First-principles data

In-Ga-Zn oxide (amorphous, 1:1:4 metal atomic ratio), In atom (bonded to 6 O; 3.70 Å from the defect) at an O vacancy holding one H (charge +1; as H on metal; the missing O was bonded to 1 In and 3 Zn; nearest metals Zn at 1.8 Å, Zn at 1.8 Å, Zn at 2.0 Å, In at 2.4 Å and Ga at 3.6 Å) by r²SCAN (remark: such values missed their lab check, which had only other elements; a learned potential made the glass) => ¹¹⁵In NQCC (C_Q) 226 MHz, quadrupole asymmetry parameter η 0.08